Relaxed structures from a DFT study of OH on Se's site in free-standing monolayer GeSe (puckered)

They can include metastable forms and reference structures, such as a clean host or a free molecule. Learned potentials proposed many of the starting structures, and made any amorphous part.

A slab (Ge50HOSe49, charge +2, net moment 1 μB), relaxed in r2SCAN+rVV10:
101
Lattice="18.8253 0 0 0 23.1651 0 0 0 19" pbc="T T F"
Ge 18.73 0.012 8.123
Ge 18.798 4.669 8.102
Ge 0.018 9.211 8.113
Ge 3.776 9.158 8.131
Ge 11.307 9.218 8.143
Ge 15.034 9.25 8.097
Ge 0.006 13.839 8.084
Ge 3.786 13.833 8.116
Ge 7.527 13.823 8.117
Ge 11.246 13.823 8.103
Ge 15.045 13.837 8.076
Ge 0.019 18.443 8.117
Ge 15.05 23.086 8.14
Se 1.876 2.915 8.207
Se 16.956 2.88 8.205
Ge 3.817 4.628 8.233
Ge 7.605 4.628 8.228
Ge 11.316 4.593 8.202
Ge 15.041 4.604 8.162
Se 16.922 7.521 8.211
Ge 7.509 9.144 8.18
Se 1.894 12.106 8.208
Se 13.144 12.112 8.203
Se 16.941 12.103 8.188
Se 1.903 16.716 8.248
Se 16.938 16.742 8.235
Ge 3.738 18.504 8.178
Ge 11.278 18.537 8.217
Ge 15.056 18.487 8.164
Ge 7.495 18.558 8.233
Se 16.944 21.353 8.246
Ge 11.289 23.125 8.234
Ge 7.521 0.001 8.275
Ge 3.73 0.108 8.319
Se 5.701 2.904 8.304
Se 13.189 2.852 8.305
Se 1.893 7.44 8.29
Se 5.621 7.36 8.315
Se 9.423 7.467 8.272
Se 13.184 7.484 8.273
Se 5.661 12.088 8.254
Se 9.381 12.06 8.266
Se 5.625 16.804 8.318
Se 9.375 16.83 8.318
Se 13.158 16.782 8.287
Se 13.164 21.374 8.311
Se 9.442 2.86 8.364
Se 9.389 21.406 8.36
Se 5.576 21.504 8.433
Se 1.829 21.572 8.515
O 18.486 0.69 9.991
Se 15.126 0.543 10.592
Ge 17.148 2.112 10.589
Se 15.091 5.172 10.618
Se 18.763 5.23 10.574
Se 7.506 9.734 10.642
Se 3.76 9.794 10.579
Se 11.301 9.795 10.611
Se 15.054 9.834 10.566
Se 18.823 9.804 10.572
Se 3.765 14.396 10.594
Se 7.522 14.427 10.586
Se 11.271 14.42 10.573
Se 15.048 14.395 10.553
Se 18.818 14.397 10.565
Se 18.821 18.981 10.599
Se 15.088 19.078 10.644
H 18.606 0.023 10.683
Se 11.35 0.541 10.696
Se 7.569 0.583 10.731
Ge 2.097 2.733 10.676
Se 7.572 5.213 10.705
Se 11.329 5.198 10.66
Ge 13.214 6.919 10.746
Ge 16.903 6.977 10.678
Ge 1.884 11.538 10.668
Ge 5.643 11.512 10.713
Ge 9.392 11.493 10.729
Ge 13.169 11.561 10.67
Ge 16.945 11.556 10.653
Ge 1.879 16.123 10.703
Ge 13.165 16.131 10.73
Ge 16.932 16.124 10.692
Se 3.72 19.084 10.669
Se 7.487 19.122 10.708
Se 11.298 19.094 10.688
Ge 16.981 20.743 10.715
Se 3.765 0.843 10.756
Ge 9.484 2.283 10.841
Ge 13.238 2.284 10.774
Ge 5.789 2.415 10.799
Se 3.682 5.02 10.757
Ge 1.839 6.892 10.759
Ge 5.667 6.864 10.768
Ge 9.477 6.959 10.75
Ge 5.636 16.14 10.762
Ge 9.396 16.161 10.759
Ge 9.406 20.83 10.83
Ge 13.189 20.82 10.786
Ge 1.818 20.726 10.924
Ge 5.599 20.836 10.878

A slab (Ge50HOSe49, charge +1), relaxed in r2SCAN+rVV10:
101
Lattice="18.8253 0 0 0 23.1651 0 0 0 19" pbc="T T F"
Ge 18.797 4.686 8.106
Ge 15.054 23.05 8.101
Ge 18.728 23.127 8.051
Se 1.863 2.926 8.192
Se 16.962 2.9 8.199
Ge 3.814 4.637 8.219
Ge 7.607 4.642 8.233
Ge 11.321 4.606 8.209
Ge 15.045 4.619 8.175
Ge 0.021 18.408 8.225
Ge 7.526 23.141 8.232
Ge 11.292 23.099 8.195
Ge 3.73 0.081 8.271
Se 5.701 2.918 8.295
Se 13.197 2.866 8.296
Se 16.92 7.557 8.342
Ge 0.012 9.249 8.274
Ge 3.78 9.195 8.287
Ge 7.515 9.17 8.334
Ge 11.311 9.244 8.305
Ge 15.031 9.284 8.263
Ge 0.011 13.832 8.295
Ge 3.787 13.826 8.329
Ge 7.524 13.827 8.336
Ge 11.244 13.834 8.329
Ge 15.048 13.843 8.298
Ge 15.055 18.442 8.253
Ge 3.736 18.48 8.291
Ge 7.492 18.528 8.324
Ge 11.278 18.495 8.299
Se 16.944 21.315 8.262
Se 13.168 21.355 8.336
Se 9.445 2.877 8.355
Se 5.622 7.393 8.421
Se 1.893 7.484 8.394
Se 9.428 7.494 8.397
Se 13.187 7.512 8.404
Se 1.898 12.104 8.445
Se 13.142 12.131 8.446
Se 16.942 12.11 8.428
Se 1.906 16.699 8.435
Se 16.942 16.715 8.409
Se 9.393 21.388 8.384
Se 5.577 21.488 8.443
Se 5.664 12.092 8.488
Se 9.38 12.074 8.499
Se 13.157 16.745 8.457
Se 5.62 16.789 8.496
Se 9.371 16.804 8.485
Se 1.83 21.543 8.5
O 18.502 0.675 9.912
Se 15.138 0.545 10.541
H 18.679 0.031 10.613
Se 11.354 0.549 10.647
Ge 17.179 2.087 10.554
Ge 2.079 2.719 10.647
Se 15.097 5.132 10.642
Se 18.768 5.204 10.587
Se 7.567 0.589 10.68
Se 3.752 0.835 10.703
Ge 13.25 2.279 10.748
Se 3.678 4.993 10.749
Se 7.572 5.175 10.721
Se 11.334 5.155 10.68
Se 0 9.775 10.741
Se 3.764 9.76 10.746
Se 15.051 9.815 10.734
Se -0.001 19.025 10.677
Se 11.3 19.13 10.744
Se 15.088 19.112 10.706
Ge 16.978 20.778 10.742
Ge 9.485 2.282 10.813
Ge 5.779 2.407 10.771
Ge 5.666 6.823 10.849
Ge 1.839 6.861 10.834
Ge 13.218 6.868 10.849
Ge 16.905 6.935 10.782
Se 7.509 9.701 10.802
Se 11.302 9.774 10.776
Se -0.002 14.413 10.755
Se 3.769 14.411 10.787
Se 11.263 14.447 10.781
Se 15.052 14.42 10.755
Se 7.518 14.453 10.787
Se 3.713 19.149 10.751
Se 7.483 19.17 10.771
Ge 13.19 20.853 10.816
Ge 9.481 6.909 10.85
Ge 1.887 11.501 10.897
Ge 5.647 11.472 10.936
Ge 9.39 11.459 10.948
Ge 13.167 11.537 10.903
Ge 16.946 11.526 10.885
Ge 1.883 16.135 10.902
Ge 16.942 16.143 10.88
Ge 5.629 16.16 10.949
Ge 9.39 16.189 10.938
Ge 13.166 16.152 10.912
Ge 1.808 20.79 10.928
Ge 5.601 20.893 10.898
Ge 9.409 20.869 10.858

A slab (Ge50HOSe49, charge +1), relaxed in r2SCAN+rVV10:
101
Lattice="18.8253 0 0 0 23.1651 0 0 0 19" pbc="T T F"
Ge 0.014 4.669 7.742
Ge 15.034 0.002 7.816
Ge 0.05 0.182 7.802
Se 1.88 2.909 7.839
Se 16.959 2.931 7.836
Ge 3.777 23.128 7.805
Ge 11.276 -0.002 7.898
Ge 3.791 4.619 7.865
Ge 7.533 4.574 7.924
Ge 11.297 4.575 7.915
Ge 15.048 4.633 7.869
Ge 0.017 18.383 7.873
Ge 15.061 18.435 7.929
Ge 7.518 23.141 7.895
Se 5.634 2.848 7.989
Se 9.417 2.836 8.023
Se 13.205 2.848 7.985
Se 16.934 7.529 8.05
Ge 3.808 9.237 7.985
Ge 7.543 9.188 8.023
Ge 11.284 9.191 8.024
Ge 15.031 9.235 7.982
Ge 0.007 9.255 7.961
Ge 0.006 13.814 8.004
Ge 3.791 13.84 8.03
Ge 15.04 13.817 8.017
Ge 3.743 18.526 7.981
Ge 7.529 18.549 8.018
Ge 11.3 18.542 8.01
Se 5.643 21.391 8.025
Se 13.185 21.423 8
Se 1.821 21.486 8.016
Se 17.005 21.478 7.968
Se 9.414 7.447 8.142
Se 1.906 7.533 8.053
Se 5.657 7.468 8.129
Se 13.174 7.474 8.127
Ge 7.541 13.878 8.063
Ge 11.285 13.855 8.057
Se 1.898 16.729 8.139
Se 16.933 16.706 8.114
Se 9.41 21.42 8.066
Se 1.906 12.111 8.158
Se 5.679 12.137 8.208
Se 9.408 12.142 8.228
Se 13.149 12.112 8.191
Se 16.934 12.103 8.151
Se 5.628 16.831 8.189
Se 9.423 16.826 8.197
Se 13.181 16.786 8.181
O 0.013 0.898 9.574
Ge 16.998 20.535 10.141
Se 3.639 0.551 10.243
Se 15.199 0.57 10.228
Ge 1.529 2.078 10.203
Ge 17.325 2.086 10.187
Se 0.008 5.154 10.23
Se 3.723 5.09 10.339
Se 15.11 5.098 10.343
Se 7.487 0.573 10.35
Se 11.347 0.57 10.355
Ge 5.561 2.293 10.442
Ge 13.274 2.304 10.439
Se 7.518 5.082 10.4
Se 11.318 5.083 10.389
Se 0.007 9.77 10.435
Se 0.042 19.085 10.355
Se 3.701 19.228 10.421
Se 11.335 19.221 10.446
Se 15.073 19.17 10.419
Ge 9.409 2.28 10.482
Ge 1.877 6.865 10.486
Ge 16.964 6.866 10.483
Se 3.778 9.773 10.457
Se 7.536 9.752 10.488
Se 11.289 9.755 10.488
Se 15.058 9.766 10.453
Se 0 14.41 10.466
Se 15.06 14.42 10.478
Se 3.773 14.453 10.489
Se 7.53 14.519 10.514
Se 11.297 14.484 10.514
Se 7.514 19.188 10.458
Ge 5.635 20.935 10.506
Ge 9.401 20.925 10.542
Ge 1.877 20.979 10.474
Ge 13.157 21.006 10.473
Ge 5.622 6.805 10.57
Ge 9.417 6.805 10.582
Ge 13.208 6.812 10.567
Ge 1.891 11.494 10.613
Ge 13.171 11.484 10.643
Ge 16.944 11.489 10.608
Ge 1.879 16.137 10.606
Ge 16.946 16.126 10.593
Ge 5.631 16.222 10.646
Ge 13.195 16.162 10.642
Ge 5.662 11.489 10.655
Ge 9.411 11.481 10.673
Ge 9.421 16.238 10.654
H 17.084 21.569 11.258

A slab (Ge50HOSe49, net moment 1 μB), relaxed in r2SCAN+rVV10:
101
Lattice="18.8253 0 0 0 23.1651 0 0 0 19" pbc="T T F"
Ge 3.806 23.031 8.042
Ge 0.159 23.092 8.013
Se 1.855 2.889 8.229
Ge 3.748 4.61 8.187
Ge 7.52 4.592 8.201
Ge 11.296 4.592 8.243
Ge 18.756 4.58 8.218
Ge 3.756 9.212 8.214
Ge 7.512 9.204 8.229
Ge 11.268 9.225 8.234
Ge 15.044 9.235 8.238
Ge 18.813 9.228 8.225
Ge 15.05 13.843 8.229
Ge 18.82 13.849 8.211
Ge 3.771 13.854 8.2
Ge 7.539 13.867 8.223
Ge 11.301 13.854 8.232
Ge 3.784 18.459 8.162
Ge 7.557 18.475 8.191
Ge 11.324 18.514 8.232
Ge 15.093 18.514 8.231
Ge 18.815 18.46 8.172
Se 1.934 21.275 8.166
Ge 7.555 23.108 8.161
Ge 11.317 23.139 8.23
Ge 15.096 0.038 8.298
Se 5.624 2.867 8.279
Se 9.405 2.866 8.345
Ge 15.049 4.591 8.267
Se 1.883 12.129 8.345
Se 5.659 12.136 8.349
Se 1.884 16.746 8.307
Se 5.672 16.74 8.328
Se 16.93 16.738 8.346
Se 5.697 21.342 8.255
Se 9.442 21.393 8.333
Se 13.172 2.863 8.41
Se 1.867 7.495 8.358
Se 5.628 7.476 8.375
Se 9.394 7.482 8.371
Se 13.16 7.506 8.364
Se 16.926 7.51 8.372
Se 9.417 12.134 8.369
Se 13.168 12.113 8.377
Se 16.936 12.122 8.361
Se 9.453 16.766 8.355
Se 13.214 16.799 8.387
Se 13.226 21.437 8.381
Se 17.021 21.512 8.428
Se 16.916 2.842 8.529
O 0.488 0.438 9.902
H 18.454 0.665 10.337
Se 3.727 0.468 10.488
Se 7.486 0.537 10.614
Ge 1.654 1.956 10.558
Se 0.025 19.047 10.62
Se 3.765 19.086 10.61
Se 7.539 19.078 10.64
Se 11.26 0.543 10.685
Ge 5.574 2.243 10.715
Se 3.722 5.123 10.654
Se 7.498 5.14 10.665
Se 11.276 5.185 10.695
Se 15.038 5.21 10.712
Se 18.82 5.182 10.664
Se 0.001 9.818 10.679
Se 3.763 9.82 10.664
Se 7.517 9.812 10.679
Se 11.277 9.802 10.692
Se 15.053 9.812 10.696
Se 0.008 14.447 10.663
Se 15.063 14.436 10.684
Se 3.771 14.451 10.651
Se 7.543 14.46 10.677
Se 11.31 14.461 10.686
Se 11.32 19.106 10.683
Se 15.12 19.14 10.689
Ge 1.889 20.807 10.662
Ge 5.657 20.809 10.727
Se 15.032 0.56 10.765
Ge 9.37 2.265 10.794
Ge 1.874 6.892 10.809
Ge 5.607 6.852 10.825
Ge 9.376 6.885 10.824
Ge 13.153 6.936 10.822
Ge 16.94 6.919 10.827
Ge 1.884 11.548 10.803
Ge 5.643 11.546 10.804
Ge 9.401 11.536 10.823
Ge 13.162 11.53 10.832
Ge 16.941 11.54 10.819
Ge 1.89 16.178 10.772
Ge 5.654 16.181 10.788
Ge 9.428 16.19 10.811
Ge 13.198 16.178 10.837
Ge 16.947 16.167 10.803
Ge 9.418 20.817 10.792
Ge 13.204 20.848 10.828
Ge 13.15 2.271 10.871
Ge 17.026 20.819 10.856
Ge 16.843 2.328 10.987

A slab (Ge50HOSe49, net moment 1 μB), relaxed in r2SCAN+rVV10:
101
Lattice="18.8253 0 0 0 23.1651 0 0 0 19" pbc="T T F"
Ge 0.003 22.864 7.931
Ge 0.001 18.38 8.229
Se 1.893 21.242 8.227
Se 16.935 21.244 8.229
Ge 3.778 18.453 8.324
Ge 15.05 18.454 8.324
Ge 3.69 23.102 8.252
Ge 15.139 23.104 8.253
Ge 3.757 4.62 8.399
Ge 7.515 4.561 8.422
Ge 11.312 4.561 8.422
Ge 15.07 4.62 8.397
Ge 0 4.696 8.355
Ge 0.001 9.265 8.44
Ge 0.001 13.834 8.395
Ge 3.794 13.835 8.416
Ge 15.033 13.835 8.416
Se 1.918 16.69 8.441
Se 16.909 16.69 8.441
Ge 7.529 18.502 8.378
Ge 11.298 18.502 8.377
Ge 7.513 23.161 8.359
Ge 11.315 23.161 8.359
Se 5.605 2.848 8.507
Se 9.413 2.839 8.526
Se 13.222 2.848 8.507
Se 1.84 2.937 8.513
Se 16.987 2.938 8.513
Ge 3.797 9.248 8.453
Ge 7.552 9.2 8.474
Ge 11.275 9.2 8.474
Ge 15.03 9.249 8.453
Ge 7.545 13.854 8.454
Ge 11.282 13.854 8.453
Se 5.669 16.75 8.541
Se 13.158 16.75 8.54
Se 5.618 21.433 8.451
Se 9.414 21.439 8.48
Se 13.21 21.434 8.45
Se 1.898 7.542 8.56
Se 5.659 7.491 8.592
Se 9.413 7.451 8.615
Se 13.168 7.491 8.592
Se 16.929 7.542 8.56
Se 1.897 12.115 8.56
Se 5.68 12.113 8.594
Se 9.413 12.121 8.615
Se 13.147 12.113 8.595
Se 16.93 12.115 8.56
Se 9.414 16.786 8.557
H 0.003 0.775 9.96
Se 3.557 0.51 10.712
Se 15.269 0.511 10.714
Se 0.001 19.004 10.654
Ge 1.797 20.82 10.715
Ge 17.03 20.819 10.717
Se 7.482 0.534 10.823
Se 11.345 0.534 10.823
O 0.001 1.381 10.755
Se 0.001 5.232 10.834
Se 0.001 14.461 10.834
Se 3.717 19.125 10.766
Se 15.11 19.126 10.765
Se 7.509 19.151 10.814
Se 11.319 19.151 10.813
Ge 5.514 2.199 10.939
Ge 13.312 2.2 10.939
Se 7.513 5.102 10.887
Se 11.314 5.102 10.887
Se 3.755 5.175 10.866
Se 15.072 5.176 10.865
Se 0.001 9.828 10.897
Se 3.775 9.823 10.91
Se 7.539 9.793 10.928
Se 11.288 9.793 10.928
Se 15.051 9.823 10.911
Se 3.774 14.454 10.86
Se 7.539 14.481 10.901
Se 11.288 14.481 10.901
Se 15.052 14.454 10.86
Ge 1.889 16.191 10.918
Ge 16.938 16.191 10.917
Ge 5.599 20.862 10.909
Ge 9.414 20.869 10.936
Ge 13.229 20.862 10.909
Ge 9.413 2.244 10.975
Ge 1.728 2.372 10.964
Ge 17.098 2.371 10.965
Ge 1.901 6.938 11.007
Ge 5.659 6.87 11.037
Ge 13.168 6.87 11.037
Ge 16.926 6.938 11.006
Ge 1.89 11.557 11.021
Ge 16.937 11.557 11.021
Ge 5.645 16.198 11
Ge 9.414 16.218 11.018
Ge 13.182 16.198 11
Ge 9.413 6.815 11.057
Ge 5.669 11.538 11.051
Ge 9.413 11.525 11.069
Ge 13.158 11.538 11.051

A slab (Ge50HOSe49, net moment 1 μB), relaxed in r2SCAN+rVV10:
101
Lattice="18.8253 0 0 0 23.1651 0 0 0 19" pbc="T T F"
Ge 0.019 4.725 8.137
Ge 18.701 22.983 8.065
Ge 3.856 4.699 8.231
Ge 0.004 18.384 8.201
Se 16.892 21.201 8.173
Ge 15.066 23.065 8.239
Ge 3.648 -0.002 8.266
Se 1.909 3.025 8.276
Ge 11.361 4.52 8.313
Ge 15.126 4.529 8.315
Ge 7.566 4.56 8.294
Ge 7.604 9.216 8.326
Ge 11.322 9.171 8.33
Ge 15.029 9.238 8.308
Ge 0.005 9.276 8.283
Ge 3.83 9.275 8.29
Ge 3.801 13.837 8.303
Ge 18.823 13.842 8.284
Ge 7.556 13.863 8.333
Ge 11.281 13.874 8.338
Ge 15.03 13.85 8.301
Ge 15.025 18.45 8.254
Ge 3.744 18.463 8.272
Ge 7.492 18.53 8.322
Ge 11.266 18.533 8.324
Se 13.144 21.367 8.347
Ge 11.269 23.122 8.279
Ge 7.473 23.157 8.294
Se 9.44 2.819 8.427
Se 13.254 2.793 8.428
Se 5.64 2.872 8.393
Se 17.101 2.885 8.381
Se 5.696 7.518 8.424
Se 16.935 7.549 8.404
Se 1.923 7.569 8.387
Se 1.898 12.122 8.422
Se 16.925 12.126 8.427
Se 1.909 16.675 8.376
Se 16.906 16.702 8.369
Se 1.814 21.366 8.391
Se 9.357 21.414 8.412
Se 5.555 21.458 8.429
Se 9.45 7.445 8.467
Se 13.206 7.451 8.474
Se 5.694 12.116 8.455
Se 9.424 12.13 8.485
Se 13.145 12.134 8.464
Se 5.634 16.769 8.463
Se 9.375 16.811 8.476
Se 13.13 16.763 8.452
O 18.452 0.298 9.962
H 18.047 22.733 10.476
Se 0.036 5.267 10.619
Se 15.197 0.431 10.67
Se 11.322 0.501 10.739
Se 7.468 0.559 10.746
Se 3.551 0.668 10.69
Ge 17.682 2.014 10.666
Ge 1.768 2.588 10.704
Se 3.772 5.198 10.708
Se 0.007 9.822 10.743
Se 18.817 14.433 10.736
Se 18.817 18.942 10.65
Se 3.703 19.098 10.728
Se 15.058 19.096 10.711
Ge 16.969 20.679 10.653
Se 7.544 5.138 10.751
Se 11.344 5.091 10.768
Se 15.135 5.12 10.755
Ge 16.945 6.933 10.847
Ge 1.923 6.973 10.834
Se 3.792 9.822 10.754
Se 7.563 9.784 10.785
Se 11.312 9.782 10.781
Se 15.057 9.821 10.765
Se 3.776 14.414 10.758
Se 15.039 14.441 10.752
Se 7.532 14.467 10.787
Se 11.272 14.481 10.792
Ge 1.889 16.147 10.843
Ge 16.93 16.162 10.839
Se 7.464 19.155 10.765
Se 11.285 19.153 10.761
Ge 1.795 20.76 10.84
Ge 13.187 20.906 10.816
Ge 13.339 2.136 10.873
Ge 9.425 2.236 10.881
Ge 5.545 2.288 10.851
Ge 9.46 6.828 10.915
Ge 13.225 6.821 10.923
Ge 5.687 6.906 10.871
Ge 1.899 11.547 10.879
Ge 5.689 11.53 10.908
Ge 9.436 11.512 10.935
Ge 13.168 11.534 10.917
Ge 16.941 11.549 10.884
Ge 5.634 16.17 10.915
Ge 9.395 16.218 10.927
Ge 13.166 16.185 10.905
Ge 5.566 20.871 10.878
Ge 9.378 20.871 10.874

A slab (Ge50HOSe49, net moment 1 μB), relaxed in r2SCAN+rVV10:
101
Lattice="18.8253 0 0 0 23.1651 0 0 0 19" pbc="T T F"
Ge 0.001 9.22 8.147
Ge 0.001 13.853 8.056
Ge 3.779 13.852 8.061
Ge 7.535 13.864 8.08
Ge 11.291 13.866 8.081
Ge 15.048 13.854 8.062
Ge 0.001 18.484 8.067
Ge 3.778 18.521 8.132
Ge 7.535 18.524 8.109
Ge 11.29 18.522 8.108
Ge 15.046 18.519 8.132
Se 1.882 21.314 8.14
Se 16.943 21.31 8.135
Ge 0.001 4.669 8.246
Ge 3.788 9.212 8.157
Ge 7.551 9.185 8.166
Ge 11.277 9.185 8.166
Ge 15.039 9.212 8.157
Se 1.89 12.122 8.198
Se 5.661 12.121 8.209
Se 9.413 12.128 8.208
Se 13.165 12.123 8.209
Se 16.936 12.123 8.198
Se 1.903 16.763 8.154
Se 5.665 16.774 8.172
Se 9.412 16.783 8.195
Se 13.16 16.771 8.169
Se 16.924 16.762 8.153
Ge 3.708 23.142 8.234
Ge 15.117 23.138 8.231
Ge 7.506 4.513 8.28
Ge 11.323 4.514 8.28
Ge 3.743 4.584 8.267
Ge 15.086 4.584 8.269
Se 1.893 7.498 8.306
Se 5.661 7.475 8.323
Se 13.166 7.475 8.324
Se 16.934 7.498 8.307
Se 5.626 21.427 8.309
Se 9.414 21.448 8.317
Se 13.2 21.424 8.31
Ge 7.506 23.163 8.273
Ge 11.322 23.161 8.274
Se 5.592 2.812 8.409
Se 9.414 2.802 8.413
Se 13.237 2.812 8.41
Se 1.832 2.931 8.387
Se 16.996 2.931 8.389
Se 9.414 7.441 8.35
Ge 18.823 22.904 8.766
H 18.817 22.226 10.264
Se 0.001 14.457 10.505
Se 3.774 14.461 10.514
Se 7.531 14.462 10.537
Se 11.294 14.463 10.538
Se 15.052 14.463 10.515
Se 0.001 19.008 10.523
Se 7.54 9.849 10.605
Se 11.287 9.85 10.605
Se 0.001 9.861 10.591
Se 3.774 9.856 10.6
Se 15.053 9.856 10.601
Ge 1.888 16.193 10.607
Ge 5.646 16.208 10.621
Ge 9.412 16.195 10.645
Ge 13.18 16.211 10.619
Ge 16.939 16.194 10.607
Se 3.77 19.015 10.6
Se 15.055 19.01 10.6
Se 7.528 19.063 10.577
Se 11.297 19.06 10.577
Ge 1.833 20.793 10.591
Ge 16.994 20.793 10.587
Se 3.569 0.478 10.679
Se 7.487 0.503 10.741
Se 11.341 0.502 10.741
Se 15.261 0.476 10.677
Se 11.311 5.15 10.718
Se 3.768 5.234 10.719
Se 7.517 5.15 10.717
Se 15.06 5.234 10.721
Se 0.001 5.276 10.732
Ge 1.889 11.591 10.664
Ge 5.661 11.584 10.674
Ge 9.413 11.589 10.671
Ge 13.166 11.585 10.674
Ge 16.938 11.591 10.665
Ge 5.668 6.928 10.795
Ge 9.414 6.865 10.817
Ge 13.16 6.928 10.797
Ge 1.913 6.985 10.79
Ge 16.915 6.985 10.791
Ge 5.616 20.778 10.75
Ge 9.414 20.788 10.751
Ge 13.211 20.772 10.751
O 0.003 1.662 10.852
Ge 5.491 2.159 10.86
Ge 9.415 2.215 10.875
Ge 13.339 2.157 10.861
Ge 1.63 2.469 10.943
Ge 17.201 2.468 10.944

A slab (Ge50HOSe49, net moment 1 μB), relaxed in r2SCAN+rVV10:
101
Lattice="18.8253 0 0 0 23.1651 0 0 0 19" pbc="T T F"
Ge 15.017 23.033 8.04
Ge 18.665 23.097 8.014
Se 16.967 2.89 8.221
Ge 0.067 4.581 8.208
Ge 7.526 4.592 8.234
Ge 11.302 4.592 8.192
Ge 15.074 4.61 8.177
Ge 0.008 9.232 8.216
Ge 3.778 9.239 8.229
Ge 7.555 9.228 8.224
Ge 11.31 9.205 8.22
Ge 15.066 9.214 8.206
Ge 3.773 13.846 8.226
Ge 0.002 13.853 8.208
Ge 7.521 13.858 8.228
Ge 11.283 13.871 8.219
Ge 15.051 13.858 8.197
Ge 0.008 18.462 8.173
Ge 3.729 18.517 8.23
Ge 7.498 18.516 8.232
Ge 11.265 18.479 8.191
Ge 15.04 18.464 8.163
Se 16.89 21.28 8.168
Ge 7.505 23.14 8.226
Ge 11.267 23.109 8.158
Ge 3.726 0.037 8.292
Se 9.416 2.866 8.336
Se 13.198 2.867 8.272
Ge 3.774 4.592 8.257
Se 16.955 7.497 8.349
Se 13.163 12.14 8.343
Se 16.939 12.133 8.341
Se 1.892 16.741 8.346
Se 13.151 16.745 8.329
Se 16.938 16.75 8.309
Se 13.126 21.344 8.254
Se 9.38 21.394 8.332
Se 5.649 2.864 8.405
Se 1.896 7.514 8.362
Se 5.663 7.51 8.351
Se 9.428 7.484 8.361
Se 13.195 7.478 8.366
Se 1.886 12.125 8.356
Se 5.654 12.117 8.371
Se 9.406 12.138 8.363
Se 5.608 16.801 8.386
Se 9.369 16.77 8.354
Se 5.596 21.437 8.379
Se 1.8 21.514 8.431
Se 1.907 2.843 8.525
O 18.337 0.448 9.903
H 0.371 0.678 10.337
Se 15.096 0.473 10.486
Se 11.336 0.542 10.61
Ge 17.167 1.964 10.553
Se 15.101 5.125 10.644
Se 15.051 14.452 10.649
Se 11.284 19.082 10.641
Se 15.058 19.09 10.611
Se 18.798 19.051 10.621
Se 7.563 0.546 10.681
Ge 13.248 2.248 10.71
Se 11.324 5.143 10.655
Se 0.003 5.186 10.654
Se 3.784 5.215 10.701
Se 7.546 5.189 10.685
Se 3.769 9.813 10.687
Se 7.546 9.803 10.683
Se 11.305 9.812 10.669
Se 15.059 9.821 10.656
Se 18.82 9.819 10.671
Se 3.76 14.437 10.681
Se 18.815 14.447 10.662
Se 7.512 14.462 10.682
Se 11.279 14.461 10.674
Se 3.703 19.141 10.689
Se 7.502 19.108 10.683
Ge 13.165 20.813 10.727
Ge 16.935 20.811 10.664
Se 3.79 0.562 10.759
Ge 9.452 2.27 10.787
Ge 1.882 6.924 10.817
Ge 5.67 6.941 10.81
Ge 9.447 6.888 10.814
Ge 13.215 6.854 10.816
Ge 16.948 6.895 10.8
Ge 1.881 11.541 10.813
Ge 5.66 11.531 10.826
Ge 9.422 11.536 10.816
Ge 13.179 11.546 10.797
Ge 16.938 11.549 10.797
Ge 1.876 16.167 10.803
Ge 5.625 16.178 10.835
Ge 9.395 16.191 10.81
Ge 13.168 16.182 10.788
Ge 16.932 16.179 10.773
Ge 5.619 20.849 10.827
Ge 9.404 20.82 10.791
Ge 5.671 2.273 10.867
Ge 1.797 20.821 10.859
Ge 1.985 2.336 10.986

A slab (Ge50HOSe49, charge +1), relaxed in HSE06:
101
Lattice="18.9911 0 0 0 23.0254 0 0 0 19" pbc="T T F"
Ge 15.177 4.616 8.127
Ge 18.971 4.683 8.079
Ge 15.185 22.914 8.077
Ge 18.883 23.008 8.071
Ge 7.585 -0.002 8.21
Se 1.899 2.935 8.164
Se 5.757 2.918 8.248
Se 13.316 2.855 8.239
Se 17.111 2.899 8.153
Ge 3.861 4.647 8.179
Ge 7.681 4.636 8.179
Ge 11.425 4.595 8.155
Ge 0.013 9.214 8.209
Ge 3.814 9.16 8.219
Ge 11.42 9.216 8.233
Ge 15.173 9.247 8.197
Ge 0.014 13.768 8.243
Ge 15.184 13.779 8.241
Ge 0.021 18.305 8.197
Ge 15.188 18.342 8.218
Se 17.094 21.183 8.249
Ge 11.391 22.971 8.162
Ge 3.758 0.114 8.276
Se 9.533 2.864 8.296
Se 1.912 7.445 8.31
Se 5.685 7.364 8.325
Se 9.522 7.462 8.303
Se 13.309 7.478 8.316
Se 17.076 7.515 8.261
Ge 7.597 9.144 8.26
Se 17.094 12.043 8.346
Ge 3.823 13.76 8.273
Ge 7.592 13.756 8.273
Ge 11.348 13.766 8.266
Ge 3.769 18.381 8.261
Ge 7.558 18.435 8.288
Ge 11.375 18.404 8.263
Se 13.283 21.219 8.292
Se 9.47 21.264 8.338
Se 1.918 12.035 8.363
Se 5.716 12.02 8.403
Se 9.466 12.002 8.412
Se 13.262 12.061 8.359
Se 1.925 16.594 8.38
Se 13.271 16.647 8.394
Se 17.093 16.608 8.351
Se 5.67 16.689 8.438
Se 9.452 16.709 8.424
Se 5.618 21.371 8.417
Se 1.842 21.433 8.517
O 18.624 0.697 9.922
Se 15.252 0.549 10.513
Ge 17.285 2.118 10.52
H 18.804 0.072 10.635
Se 11.452 0.551 10.613
Ge 2.144 2.776 10.623
Se 11.44 5.145 10.621
Se 15.227 5.128 10.591
Se 18.94 5.194 10.555
Se 7.638 0.603 10.655
Se 3.811 0.87 10.7
Ge 13.356 2.291 10.693
Ge 5.845 2.439 10.727
Se 3.734 5.015 10.707
Se 7.656 5.175 10.662
Ge 17.056 6.93 10.708
Se 7.581 9.643 10.734
Se 0.003 9.721 10.677
Se 3.801 9.703 10.68
Se 11.407 9.722 10.707
Se 15.188 9.761 10.67
Se 0.001 14.314 10.708
Se 3.807 14.312 10.736
Se 11.363 14.349 10.723
Se 15.183 14.324 10.703
Se 7.588 14.354 10.729
Se 18.986 18.884 10.657
Se 3.75 19.013 10.726
Se 11.395 19.013 10.711
Se 15.213 18.974 10.676
Se 7.55 19.053 10.738
Ge 17.114 20.632 10.724
Ge 9.573 2.294 10.757
Ge 5.757 6.848 10.76
Ge 1.855 6.867 10.758
Ge 9.579 6.909 10.76
Ge 13.335 6.865 10.766
Ge 1.908 11.448 10.815
Ge 13.29 11.487 10.818
Ge 17.098 11.475 10.803
Ge 1.903 16.037 10.845
Ge 17.092 16.046 10.82
Ge 13.28 16.058 10.847
Ge 13.303 20.731 10.77
Ge 9.49 20.758 10.81
Ge 5.7 11.417 10.852
Ge 9.481 11.407 10.863
Ge 5.683 16.062 10.889
Ge 9.473 16.093 10.874
Ge 1.828 20.639 10.929
Ge 5.653 20.771 10.867
